Simulation summary

compound, system, theory, "highest occupied level of the slab (before the step, relative to vacuum) [eV]", "lowest unoccupied level of the slab (before the step, relative to vacuum) [eV]", "highest occupied level of the slab (after the step, with any gaseous product gone, relative to vacuum) [eV]", "lowest unoccupied level of the slab (after the step, with any gaseous product gone, relative to vacuum) [eV]"
α-cristobalite SiO2(101) at a hydroxyl coverage of 4.9 nm⁻² (one OH per silanol Si), "reaction O-AlMeCl* + H2O → O-AlMe(OH)* + HCl (co-reactant's ligand exchange; following O-H* + AlMe2Cl → O-AlMeCl* + CH4; the grafted Al is bonded to one O and one OH of the surface), 1.63 nm² cell", r2SCAN+rVV10, -7.32, -1.82, -7.00, -1.47